Simulation summary

HSE06 on r2SCAN geometries run on α-quartz SiO2(0001) with 9.7 geminal silanols per nm², then modified (added HF: 0.7 per nm²), recoil ejection of F from the surface, F coordinated to 1 Si of the surface, topmost atom 2.44 Å higher, F kicked straight out along the normal, lateral cell area 1.44 nm², 0 K (remark: not checked against measurements) finished: vertical dissociation energy for removing a neutral fluorine atom at fixed geometry = 6.92 eV
RPBE on r2SCAN geometries run on Si(100)-(2×1), with one Cl on each dimer atom, then modified (Cl replaced by F: 5.1 per nm²), recoil ejection of F from the surface, kick along the outward normal to the F atom, which has 1 F-Si bond to the surface and lies 0.42 Å below the highest atom, 1.18 nm² cell at 0 K (remark: the same calculation in r2SCAN missed its lab check on differences between elements' cohesive energies) finished: vertical dissociation energy for removing a neutral fluorine atom at fixed geometry = 5.50 eV
RPBE on r2SCAN geometries run on initially bare Cu(110), then modified (added Cl: 1.4 per nm²), recoil ejection of Cl from the surface, kick along the outward normal to the Cl atom, which has 2 Cl-Cu bonds to the surface and is outermost, 0.72 nm² cell at 0 K (remark: the same calculation in r2SCAN missed its lab check on differences between elements' cohesive energies) finished: vertical dissociation energy for removing a neutral chlorine atom at fixed geometry = 3.20 eV
r2SCAN meta-GGA run on H-terminated Si0.5Ge0.5(100)-(2×1) (one H per dimer atom) after addition of 0.8 HF per nm², recoil ejection of SiHF from the surface, outward momentum normal to the surface imparted to the entire SiHF moiety, attached via 2 Si–Si bonds with its Si lying 1.47 Å beneath the topmost atom, 1.22 nm² simulation cell, 0 K (remark: not checked against measurements) finished: energy required to fully detach neutral SiHF without re-optimisation of either fragment = 4.54 eV